{"compound": "SnSi7C8", "space_group": "Cm", "system": "substitutional N impurity at the C site (site 5 of 8), 6.25% N", "method": "r²SCAN", "lattice constant a [Å]": 21.20, "lattice constant b [Å]": 3.135, "lattice constant c [Å]": 5.446, "mean distance from the doped site to its 4 nearest neighbours [Å]": 1.980, "change in volume per atom [%]": -0.315}
{"compound": "Hf4ZrCN4", "space_group": "R3m", "system": "substitutional As impurity at the N site (site 4 of 4), 25% As", "method": "PBE", "lattice constant a [Å]": 3.315, "lattice constant c [Å]": 42.23, "mean distance from the doped site to its 6 nearest neighbours [Å]": 2.731, "change in volume per atom [%]": 12.16}
{"compound": "In2NAs", "space_group": "P3m1", "system": "substitutional Cd impurity at the In site (site 3 of 6), 5.56% Cd", "method": "PBEsol", "lattice constant a [Å]": 3.861, "lattice constant c [Å]": 19.67, "mean distance from the doped site to its 4 nearest neighbours [Å]": 2.360, "change in volume per atom [%]": -0.306}
{"compound": "GeSi9", "space_group": "R3m", "method": "PBEsol", "lattice constant a [Å]": 3.861, "lattice constant c [Å]": 47.18}
{"compound": "BaTiO3", "space_group": "Amm2", "system": "K substituting for Ba, 1 in 6", "method": "PBEsol", "lattice constant a [Å]": 3.952, "lattice constant b [Å]": 5.669, "lattice constant c [Å]": 5.690, "mean distance from the doped site to its 12 nearest neighbours [Å]": 2.843, "change in volume per atom [%]": -0.782}
{"compound": "GeSiO4", "space_group": "Cmmm", "system": "substitutional N impurity at the O site (next to 2 Ge and 1 Si), under -1% of biaxial strain in the (001) plane ({001} on the underlying tetragonal axes), 6.25% N", "method": "PBEsol", "lattice constant a [Å]": 6.001, "lattice constant b [Å]": 6.067, "lattice constant c [Å]": 2.813, "mean distance from the doped site to its 3 nearest neighbours [Å]": 1.845, "change in volume per atom [%]": 0.414}
{"compound": "ScGa2Al3N6", "space_group": "Cm", "method": "PBEsol", "lattice constant a [Å]": 11.65, "lattice constant b [Å]": 3.195, "lattice constant c [Å]": 7.540}
{"compound": "InAl2BSb4", "space_group": "R3m", "method": "LDA", "lattice constant a [Å]": 4.217, "lattice constant c [Å]": 41.93, "density [g/cm³]": 5.142, "mean distance to the nearest neighbour [Å]": 2.518, "shortest distance between two atoms [Å]": 2.244}
{"compound": "Ta2NbGe6", "space_group": "C222", "method": "PBEsol", "lattice constant a [Å]": 4.937, "lattice constant b [Å]": 8.551, "lattice constant c [Å]": 6.753, "density [g/cm³]": 10.38, "mean distance to the nearest neighbour [Å]": 2.657, "shortest distance between two atoms [Å]": 2.652}
{"compound": "CdSiN2", "space_group": "R3m", "system": "substitutional Cu impurity at the Cd site, 1 in 7", "method": "PBE", "lattice constant a [Å]": 3.136, "lattice constant c [Å]": 17.44, "mean distance from the doped site to its 4 nearest neighbours [Å]": 2.116, "change in volume per atom [%]": -1.366}
{"compound": "SnGeSeTe", "space_group": "R3m", "method": "PBEsol", "lattice constant a [Å]": 4.175, "lattice constant c [Å]": 20.85, "density [g/cm³]": 6.299, "mean distance to the nearest neighbour [Å]": 2.849, "shortest distance between two atoms [Å]": 2.848}
{"compound": "K3SbO4", "space_group": "P2/c", "system": "substitutional Ba impurity at the K site (site 2 of 3), 1 in 12", "method": "PBEsol", "lattice constant a [Å]": 6.579, "lattice constant b [Å]": 7.406, "lattice constant c [Å]": 5.794, "mean distance from the doped site to its 6 nearest neighbours [Å]": 2.672, "change in volume per atom [%]": 3.344}